Calculated properties

compound, space group, case, method, remark, result
Mo2GaC MAX phase, P63/mmc, "In substituting for Mo, 1 in 16", HSE06, doubtful: it includes the strain energy of another functional's geometry, substitution energy E_sub 2.62 eV
In7P5Sb2, P1, -, r2SCAN, -, calculated maximum bandgap in the neighbourhood of the Fermi energy 0.296 eV; calculated energy gap between occupied and unoccupied states 0.296 eV
CaMg2Cu4, "I4/mcm, no. 140", "(100) surface, 7.7 Å thick film", r2SCAN, -, E_surf 1.05 J/m²
CdZn5O6, "Cm, no. 8", -, MACE-MPA-0+D3(BJ) (machine-learned potential), -, E_form -1.49 eV atom⁻¹
Ag2ZnAsS4, "I-4, no. 82", "Ge-on-As substitution, site fraction 1/4", r²SCAN-L, doubtful: it includes the strain energy of another functional's geometry, substitution energy E_sub -1.79 eV
In5AlP4Sb2, "Pmm2, no. 25", -, HSE06, -, calculated maximum bandgap in the neighbourhood of the Fermi energy 0.743 eV; calculated energy gap between occupied and unoccupied states 0.743 eV
InAlS2, C2, "(100) surface, 5.0 Å film", optB88-vdW, -, ionisation energy 5.67 eV
Mn2Fe2Co, Fmmm, "(010) surface, 3.9 Å film", r2SCAN, -, net spin moment 3.12 Bohr magnetons per atom
PtTe2, -, sheet, HSE06, -, calculated maximum bandgap in the neighbourhood of the Fermi energy 1.144 eV; calculated energy gap between occupied and unoccupied states 1.144 eV
VIr3, "P6_3/mmc, no. 194", -, r2SCAN, -, unit-cell edge length a 5.425 Å; unit cell dimension c 4.324 Å; crystal density 18.91 g/cm³; mean NN distance 2.665 Å; avg. distance from V to its 12 NNs 2.689 Å
Ta4C2SbAs, "P-6m2, no. 187", "Si-on-As substitution, site fraction 1/4", PET-OMAD-S (machine-learned potential), -, substitution energy E_sub 0.41 eV
CoSe2, "C2/m, no. 12", "(100) surface, 8.8 Å thick film", PBEsol, -, average DOS within approximately ±0.2 eV of the Fermi level 0.614 states/eV per atom
Co7Pd4Ni3, "P3m1, no. 156", -, r2SCAN, -, average DOS within approximately ±0.4 eV of the Fermi level 0.897 states/eV per atom; spin polarization P close to the Fermi level -62.64 %; G_VRH 71.38 GPa; isotropic Young's modulus in the Voigt–Reuss–Hill (VRH) scheme 191.6 GPa; C11 334.6 GPa; C12 158.5 GPa
Ag4Al3GaTe8, "Cm, no. 8", -, HSE06, doubtful: it includes the strain energy of another functional's geometry, mixing energy relative to AgAlTe2 and AgGaTe2 in the Pmn21 structure 0.041 meV atom⁻¹
ZrNb7Ni, "Imm2, no. 44", -, PET-OMat-S (machine-learned potential), -, bulk modulus K 160 GPa
BaCoS2O8, "C2/m, no. 12", -, r2SCAN, -, E_form -1.97 eV atom⁻¹
MnCu3N, Pm-3m, -, MS1, doubtful: it includes the strain energy of another functional's geometry, mixing energy relative to Cu4N and Mn4N in the Pm-3m structure 166.1 meV atom⁻¹
C14 TaCo2, P63/mmc, "Sc substituting for Ta, 1 in 12", r²SCAN+rVV10, -, average DOS within approximately ±0.4 eV of the Fermi level 1.173 states/eV per atom; spin polarization P close to the Fermi level -16.57 %; M_tot per cell 36.03 Bohr magnetons; max. atomic spin moment ms 1.673 Bohr magnetons
NiCuAl, "Cmcm, no. 63", "(010) surface, 17.6 Å thick film", r2SCAN, -, mean NN distance 2.461 Å; film thickness (nucleus to nucleus) 15.90 Å; shortest nearest-neighbor distance 2.446 Å
Ga2BiSbO8, Cmmm, -, SevenNet-0 (machine-learned potential), -, G_VRH 71.32 GPa; isotropic Young's modulus in the Voigt–Reuss–Hill (VRH) scheme 184.6 GPa; VRH Poisson's ratio 0.294; polycrystalline longitudinal sound velocity 5.908 km/s; transverse elastic wave velocity in the polycrystal 3.188 km/s; Debye temperature derived from elastic moduli 465.4 K
IrSb, "P6_3/mmc, no. 194", "Cu-on-Ir substitution, site fraction 1/24", r²SCAN+SOC, -, average DOS within approximately ±0.4 eV of the Fermi level 0.469 states/eV per atom
TiOCl, "Pmmn, no. 59", "two-dimensional crystal, 2-layer stack", rev-vdW-DF2, -, cleavage energy Ecl 0.24 J/m²
CrCoPt2, "I4/mmm, no. 139", "(100) surface, 5.6 Å thick film", LDA, not the ground state, WF 5.16 eV
Ir4CuNi3, "Fmm2, no. 42", -, LDA, -, average DOS within approximately ±0.4 eV of the Fermi level 1.314 states/eV per atom